## monoclinic Zn4SSeTe2 (P2/m, No. 10)
PBE results
mean bond length between the Zn site and its 6 nearest neighbours: 2.761 angstrom

## monoclinic Zn3S2Se (P2/m, No. 10)
PBEsol results
mean bond length between the Zn site and its 6 nearest neighbours: 2.600 angstrom

## monoclinic AgZn2GaO4 (P2/m, No. 10)
PBEsol results
mean bond length between the Zn site and its 6 nearest neighbours: 2.209 angstrom

## MnZnCl2Br2 (C2/m)
rVV10 results
mean bond length between the Zn site and its 6 nearest neighbours: 2.572 angstrom

## ilmenite-type ZnGeO3 (R-3, No. 148)
PBEsol results
remark: doubtful
mean bond length between the Zn site and its 6 nearest neighbours: 2.144 angstrom